* Cu3ZrO4 (C2/c): r²SCAN maximum local moment m_max 0.61 Bohr magnetons, net magnetization 0.00 T, energetic preference for ferromagnetism over the lowest-lying alternative ordering -3 meV per magnetic atom
* NaAuHfO3 (Pmma): r²SCAN mass density 8.33 g cm⁻³, energy relative to competing phases 283 meV per atom, E_coh 5.37 eV per atom
* ZnAl2B2ON4 (P21): r²SCAN total magnetic moment per atom 0.00 μB per atom
* Ti3S4F (C2/m): r²SCAN+rVV10 maximum local moment m_max 0.20 Bohr magnetons, net magnetization 0.05 T, magnitude of the spin polarization at the Fermi level 49 %, energetic preference for ferromagnetism over the lowest-lying alternative ordering 7 meV per magnetic atom
* Ni4Pd3Cu (P4/mmm): r²SCAN bulk modulus K 193 GPa
* Sr6TiRu3TaO18 (R3): r²SCAN total magnetic moment per atom 0.00 μB per atom
* ordered TiGe0.25Si1.75 (P-1): r²SCAN enthalpy of formation -0.52 eV per atom
* NaFeBr4 (P212121): r²SCAN+U+rVV10 total magnetic moment per atom 0.00 μB per atom
* Ni2Al2O5 (Pmma): r²SCAN+U maximum local moment m_max 1.68 Bohr magnetons, net magnetization 0.00 T, energetic preference for ferromagnetism over the lowest-lying alternative ordering -70 meV per magnetic atom
* Na2Mg3Pb2 (P21/m): r²SCAN enthalpy of formation -0.20 eV per atom
* Ba3Mn2Cu4As2Te4 (I4/mmm): HSE06 theoretical direct gap Eg^dir 1.01 eV
* FeSi2P4 (Cm): r²SCAN+rVV10 enthalpy of formation -0.26 eV per atom
* CuSi2N3 (Cmc21): r²SCAN mass density 4.25 g cm⁻³, E_coh 5.47 eV per atom
* Y2Fe5Co12 (R-3m): r²SCAN mass density 7.87 g cm⁻³, energy relative to competing phases 87 meV per atom, E_coh 4.72 eV per atom, density of states at the Fermi level 0.79 per eV per atom
* Sn3Sb2 (R-3m): r²SCAN+rVV10 mass density 6.88 g cm⁻³, E_coh 3.19 eV per atom, density of states at the Fermi level 0.373 per eV per atom
* Fe3CoB3 (Cmcm): r²SCAN (remark: the magnetic order is undecided) maximum local moment m_max 2.41 Bohr magnetons, net magnetization 1.62 T, magnitude of the spin polarization at the Fermi level 47 %, energetic preference for ferromagnetism over the lowest-lying alternative ordering 5 meV per magnetic atom
* Ba2SrFeN3 (P-1): r²SCAN theoretical direct gap Eg^dir 0.39 eV
* Bi3NbO5 (P-1): r²SCAN+rVV10 theoretical band-gap energy 0.00 eV
* LiCo2Rh (P-3m1): r²SCAN enthalpy of formation 0.03 eV per atom
* Tl4O(CO3) (Pc): r²SCAN enthalpy of formation -1.03 eV per atom
* ScMoO3 (R-3): r²SCAN+U theoretical band-gap energy 3.51 eV
* TiMn2Rh (P4mm): r²SCAN (remark: the magnetic order is undecided) maximum local moment m_max 3.89 Bohr magnetons, net magnetization 0.00 T, magnitude of the spin polarization at the Fermi level 0.00 %, energetic preference for ferromagnetism over the lowest-lying alternative ordering -206 meV per magnetic atom
* Zn3FeO4 (Cmcm): r²SCAN+U mass density 5.42 g cm⁻³, energy relative to competing phases 212 meV per atom
* Ag3AlP2 (Pm): r²SCAN+rVV10 mass density 6.18 g cm⁻³, energy relative to competing phases 70 meV per atom, E_coh 3.57 eV per atom, density of states at the Fermi level 0.18 per eV per atom
* CdFe2S4 (I-42m): r²SCAN+rVV10 bulk modulus K 43 GPa
* Fe9Co4 (I4/m): r²SCAN theoretical band-gap energy 0.00 eV
* InSbTe (R-3m): r²SCAN with spin-orbit coupling band gap calculated with r2SCAN including spin-orbit coupling 0.00 eV
* Sc6Ge (P-31m): r²SCAN total magnetic moment per atom 0.00 μB per atom
* Sn2Si (P21/m): r²SCAN total magnetic moment per atom 0.00 μB per atom
* HgSnAs2 (I-42d): r²SCAN total magnetic moment per atom 0.00 μB per atom
* SrTiInSi2 (Cmc21): r²SCAN mass density 4.37 g cm⁻³, energy relative to competing phases 254 meV per atom, E_coh 4.02 eV per atom, density of states at the Fermi level 0.48 per eV per atom
* Zr3CO4 (Pnma): r²SCAN+rVV10 theoretical direct gap Eg^dir 0.31 eV